Computed values

Formula & Space group & System & Theory & Remark & Result \\
\hline
CaH4S2Br2 & C2/m & - & HSE & - & mean atomic volume 24 A^3/atom \\
Sc3C & R-3m & - & DFT-LDA & - & mean atomic volume 18 A^3/atom \\
HfFeIrZn & F-43m & - & MACE-MPA-0 (machine-learned potential) & - & B0 169 GPa \\
B19 WIr & Pmma & +0.75% (100) biaxial strain & PET-OMat-S (machine-learned potential) & without LO-TO splitting & maximum zone-center phonon frequency (no LO-TO splitting) 174 1/cm \\